DFT results

| crystal | case | method | result |
|---|---|---|---|
| gaseous GeCl4(PMe3) | name: tetrachloro(trimethylphosphine)germanium | ωB97M-V without VV10//ωB97X-D3(BJ) | permanent dipole moment 7.95 D |
| two-atom system of uncharged F and Ba in free space | sign convention: + for a positive Ba end, state: lowest found | scalar-relativistic r2SCAN | dipole at 1.8 Å internuclear separation 0.43 D |
| gaseous Ti(C7H13BN)Cl3 | from the crystal with space group P21, 2 formula units per primitive cell | rev-vdW-DF2 | permanent dipole moment 5.24 D; lowest harmonic frequency ω_min 21 1/cm; mean bond length ⟨d(Ti–Cl)⟩ 2.236 Å; mean bond length ⟨d(Ti–B)⟩ 2.529 Å; mean bond length ⟨d(Ti–C)⟩ 2.359 Å; mean bond length ⟨d(Ti–N)⟩ 2.304 Å |
| gaseous SiF(OH) | name: fluoro(hydroxo)silicon | ωB97M-V without VV10//ωB97X-D3(BJ) | permanent dipole moment 0.75 D |
| gaseous CaS | name: calcium monosulfide | ωB97M-V without VV10//ωB97X-D3(BJ) | permanent dipole moment 11.17 D |
| gaseous 1,3-C4H6 | name: 1,3-butadiene | ωB97M-V without VV10//ωB97X-D3(BJ) | permanent dipole moment 0.00 D; α_iso (static, electronic) 8.35 Å^3 |
| gaseous W(NH2)6 | - | PBE0-D3(BJ) | dipole moment μ 0.00 D; HOMO energy level -6.32 eV; calculated HOMO–LUMO gap 5.04 eV; zero point energy 416.3 kJ mol⁻¹; absolute entropy at 298 K (standard state) 408 J/(mol K); harmonic vibrational frequency of the most intense IR band 507 1/cm |
| gaseous GaCl3(py) | name: trichloro(pyridine)gallium | ωB97M-V without VV10//ωB97X-D3(BJ) | permanent dipole moment 8.83 D |
| gaseous MgCp | name: (cyclopentadienyl)magnesium | ωB97M-V without VV10//ωB97X-D3(BJ) | permanent dipole moment 0.71 D |
| gaseous Ru(PhEt)(chd) | PhEt: ethylbenzene, chd: 1,3-cyclohexadiene | PBE0-D3(BJ) | total dipole moment 1.95 D; HOMO energy level -5.35 eV; calculated HOMO-LUMO gap 5.10 eV; zero-point vibration energy 745.6 kJ mol⁻¹; standard molar entropy S°_m(298 K) 482 J/(mol K) |
| gaseous Al(C2H5)2(HCOO) | - | ωB97X-D3(BJ) | total dipole moment 0.96 D |
| gaseous Al(Me-amd)(CH3)2 | Me-amd: N,N'-dimethylacetamidinate | ωB97X-D3(BJ) | total dipole moment 4.05 D |